DFT results

Task: estimate the DFT (PBE) result for tetragonal Li$_2$Zn$_2$AsP (P-4m2).
Answer: calculated band gap 0.96 eV

Task: estimate the HSE06@PBE result for rhombohedral indium monosulfide (InS) (R3m).
Answer: calculated direct gap E$_g$,dir 1.283 eV
Measurements on InS (β, orthorhombic) find a smallest direct gap of 2.58 eV.

Task: estimate the DFT-LDA result for rhombohedral BiSbSeTe$_2$ (R3m) (remark: doubtful: the gap is so narrow that the bands may be crossed or inverted).
Answer: calculated band gap 0.14 eV

Q: What does DFT (PBEsol) give for a gold dopant on a mercury site in trigonal CdHgTe$_2$ (P3m1) (1-in-9 replacement)?
A: The substitution energy is 0.70 eV.

Task: estimate the PBE+D3(BJ) result for a (11-20) slab of trigonal InGaAlP$_3$ (P3m1) (7.9-Å-thick slab).
Answer: ionization energy 5.48 eV

Q: What does DFT (PBE) give for a neutral vacancy on the zinc sublattice in tetragonal zinc selenide (ZnSe) (I-4m2) (32-atom supercell at -1% (001) epitaxial strain)?
A: The average outward movement of the atoms coordinating the defect site is -0.126 Å and the maximum atomic displacement in the host lattice is 0.128 Å.

Task: estimate the DFT (PBEsol) result for triclinic SnSi$_2$GeO$_8$ (P-1).
Answer: hole conductivity effective mass (directional harmonic mean) 1.337 mₑ, G$_{Hill}$ 147.1 GPa, Young's modulus (Voigt–Reuss–Hill average) 367.7 GPa, highest Gamma-point phonon wavenumber of the calculated cell 842.9 cm⁻¹, formation energy referenced to the C2/m phases of SnSi$_3$O$_8$ and SnGe$_3$O$_8$ 1.235 meV per atom and isotropic Poisson ratio (VRH) 0.250

Q: What does DFT-LDA give for a neutral vacancy on the sulfur sublattice (site 5 of 7) in trigonal W$_4$S$_7$Se (P3m1) (supercell of 48 atoms)?
A: The calculated largest spacing between adjacent energy levels near the Fermi level is 0.392 eV and the calculated HOMO-LUMO gap is 0.392 eV.